In2SiTe in I-42d
functional: HSE06+D3
calculated band gap: 1.27 eV